AlN(10-10) slab with each top Al terminated by a single OH and each top N by a single H, B atom (bonded to 3 Cl, and to O of the surface) of intact adsorbed BCl3, coverage = 1.08/nm2 by r2SCAN ΔSCF on r2SCAN+rVV10 geometries (remark: not checked against measurements; the surface is metastable, as it has a lower form; a bond of the surface opens) => B 1s XPS peak shift in binding energy, referenced to B with 3 bonded Cl neighbours in BCl3 vapour -2.93 eV, B 1s BE shift, initial-state part (reference: B bonded to 3 Cl in gas-phase BCl3) -1.78 eV, screening contribution to the B 1s binding energy shift with respect to B bound to 3 Cl atoms in gaseous BCl3 -1.15 eV
4H-carborundum, Cl substituting for C neighboring B substituting for C, 4H polytype, charge -2, on the C site with 4 Si at 1.88 to 1.90 Å and the C site with 4 Si at 1.89 Å, atom: B with 4 Si at 1.86 to 1.92 Å, part of the defect by r2SCAN ΔSCF (remark: such values missed their lab check, which had only other elements) => B 1s core-level binding energy shift relative to substitutional B on the Si site in charge state -1 -3.81 eV, initial-state contribution to the B 1s core-level shift relative to substitutional B on the Si site in charge state -1 -3.58 eV, B 1s XPS shift due to final-state effects (referenced to boron substituting for silicon in the -1 charge state) -0.23 eV
zircon-type hafnium orthosilicate, Y substituting for Hf neighboring B substituting for Si, charge 0, atom: B with 4 O at 1.38 to 1.54 Å, part of the defect by HSE06 ΔSCF on r2SCAN geometries (remark: such values missed their lab check, which had only other elements) => B 1s core-level binding energy shift relative to substitutional B on the Si site in charge state -1 1.16 eV
adsorbate-free Pd (111) facet, B atom (in B2H5; bonded to 3 H and B, and to 2 Pd of the surface; one of 2 alike) of reacted B2H6 (split into B2H5 (on Pd) and H (on Pd)), coverage = 0.95/nm2 by PBEsol ΔSCF on r2SCAN+rVV10 geometries (remark: not checked against measurements; other products may be lower) => work-function-corrected B 1s BE shift (adsorbate-free surface Φ added) relative to B bonded to 4 H and B in gas-phase B2H6 -2.64 eV
Si(100)-(2×1), with one Cl on each dimer atom, B atom (in BH3; bonded to 3 H, and to 2 Si of the surface) of reacted BH3 (inserted into a surface Si-Si bond), coverage 0.85 per nm² by HSE06 ΔSCF on r2SCAN+rVV10 geometries (remark: not checked against measurements; other products may be lower) => B 1s XPS peak shift in binding energy, referenced to B with 3 bonded H neighbours in BH3 vapour -4.04 eV
BN in F-43m, C on N's site next to C on N's site, charge 0, atom: B with 2 N at 1.51 Å and 2 C at 1.63 Å, 1.6 Å from the defect by r2SCAN ΔSCF (remark: such values missed their lab check, which had only other elements; less sure, as charge may have moved towards the hole) => B 1s XPS chemical shift relative to the defect-free host -1.26 eV, final-state relaxation contribution to the B 1s BE shift from the perfect-lattice value -0.66 eV
clean TiN(100) surface, B atom (in B2H5; bonded to 3 H and B, and to Ti of the surface) of the adsorbed product of the step B2H6 → H* + B2H5* (B2H6 dissociates at its B-H bond), coverage = 0.86/nm2 by RPBE ΔSCF on r2SCAN+rVV10 geometries (remark: not checked against measurements; the product may have lower forms) => work-function-corrected B 1s BE shift (adsorbate-free surface Φ added) relative to B bonded to 4 H and B in gas-phase B2H6 -4.74 eV